Simulation summary

According to HSE06, a (11-20)-oriented MgHg2Zn2Te5 surface in R3m (6.7 Å thick layer) has a calculated smallest direct gap of 2.053 eV.

According to BEEF-vdW, a (100)-oriented CaAg2GeS4 surface in I222 (13.5 Å thick layer) has a calculated smallest direct gap of 1.156 eV.

At the HSE06 level, a (010)-oriented MgCdZn2Se4 surface in Cm (4.1 Å thick layer) shows a calculated smallest direct gap of 3.351 eV.

At the PBEsol level, a (100)-oriented In2TiO3 surface in Pnma (17.9 Å thick layer) shows a calculated smallest direct gap of 1.345 eV.

According to HSE06, a (100)-oriented MgPbS2 surface in C2/m (22.5 Å thick layer) has a calculated smallest direct gap of 2.254 eV.

According to HSE06, the (11-20) surface of ZnWN2 in P63/mmc (4.3 Å film) has a calculated smallest direct gap of 0.725 eV.

According to rev-vdW-DF2, a two-dimensional (2D) nanosheet of InBr3 in C2/m (N = 2 layers) has a calculated smallest direct gap of 2.624 eV.

At the HSE06 level, the (110) surface of Ag2PbBr4 in C2/m (12.7 Å film) shows a calculated smallest direct gap of 3.660 eV.

According to HSEsol, K2CuVS4 in Fddd has a calculated smallest direct gap of 2.481 eV.

According to LDA, the (11-20) surface of ZnCN2 in R-3m (9.7 Å film) has a calculated smallest direct gap of 2.270 eV.

At the r²SCAN+rVV10 level, a two-dimensional (2D) nanosheet of WMoS3Te in Pm (1 layer thick) shows a calculated smallest direct gap of 1.614 eV.

At the HSE06 level, a (010)-oriented BiSO3F surface in P21/m (10.6 Å thick layer) shows a calculated smallest direct gap of 4.141 eV.

According to HSE06, the (101) surface of Zr2N2O in I4/mmm (3.8 Å film) has a calculated smallest direct gap of 4.326 eV.

At the HSEsol level, a (100)-oriented Ag5F4Br surface in I4/m (3.9 Å thick layer) shows a calculated smallest direct gap of 2.786 eV.

At the MS0 level, Li2AcBS4 in I-42m shows a calculated smallest direct gap of 2.525 eV.

According to HSE06, TiSiO4 in P-421m has a calculated smallest direct gap of 3.399 eV.